First-principles data

Formula; Case; Method; Remark; Initial-state O 1s core-level shift (CLS) from the mean O binding energy in the defect-free film [eV]; Change in the atom's initial-state O 1s binding energy on introducing the defect [eV]
glassy InGaZnO4; "O atom (bonded to 1 In, 1 Ga and 1 Zn; 2.22 Å from the defect) at interstitial H (charge -1; as a hydroxyl; nearest metals In at 2.5 Å, In at 2.5 Å, In at 2.6 Å, Zn at 2.9 Å and Ga at 3.1 Å)"; r2SCAN; "not checked against measurements; a learned potential made the glass; metals trap two of the electrons, and in HSE06 such forms are almost never as stable as charge +1; includes a lasting rearrangement of the glass; without the cell's charged background, about 0.2 eV higher per unit of positive charge; with the core hole its sign may differ"; -0.06; 0.39